Computed values

Within LAK on r2SCAN geometries, an O atom (bonded to 2 In and 2 Zn; 2.51 Å from the defect) at an O vacancy holding two H (charge +2; as one H on metal and a hydroxyl; the missing O was bonded to 2 In and 2 Zn; nearest metals In at 1.9 Å, In at 2.1 Å, Zn at 2.4 Å, Zn at 3.1 Å and Ga at 3.6 Å) in amorphous InGaZnO4 of low density (5.53 g/cm³) (remark: such values missed their lab check; a learned potential made the glass) is found to have a ¹⁷O quadrupolar coupling constant C_Q of -2.34 MHz.
An O atom (bonded to 2 In and 2 Zn; 2.63 Å from the defect) at an O vacancy (charge +2; the missing O was bonded to 3 In and 1 Zn; nearest metals In at 2.1 Å, In at 2.2 Å, Zn at 2.4 Å, In at 2.8 Å and Zn at 3.5 Å) in amorphous In-Ga-Zn oxide (In:Ga:Zn = 1:1:2) was studied in r²SCAN (remark: such values missed their lab check; a learned potential made the glass; includes a lasting rearrangement of the glass), where its ¹⁷O quadrupolar coupling constant C_Q equals -3.34 MHz and its electric field gradient asymmetry parameter equals 0.57.